Computed values

[rev-vdW-DF2//r2SCAN+rVV10] otherwise clean Al₀.₅Ga₀.₅As(110) surface, reaction CH3* + H* → CH4(g) (recombinative desorption) at two bonded surface atoms (Ga-CH3 and As-H), 1.36 nm² supercell (remark: not checked against measurements; one random arrangement of the alloy): energy change of reaction, final state = separated products = -0.29 eV, reaction energy ΔE before by-product desorption, products adsorbed = -0.44 eV, desorption energy of the gaseous product = 0.14 eV